- LiCuTi4S8 (F-43m), ε_[111] = -1%, uniaxial: r2SCAN energy relative to the unstrained cell 0.565 meV/atom, uniaxial stress, positive in tension -1.010 GPa
- MoSSe (Cm), biaxial ε∥ = -3.6%, (100) plane: PBE+D3(BJ) energy relative to the unstrained cell 40.96 meV/atom, mean in-plane stress, positive in tension -10.26 GPa
- Bi8Te9 (R-3m), biaxial ε∥ = +1%, (0001) plane: PET-OMAD-S+D3(BJ) (machine-learned potential) energy relative to the unstrained cell 0.743 meV/atom, mean in-plane stress, positive in tension 0.373 GPa
- wurtzite CuCl (P63mc), -1.6% uniaxial strain along [1-100]: r2SCANh (remark: doubtful: it includes the strain energy of another functional's geometry) energy relative to the unstrained cell -0.053 meV/atom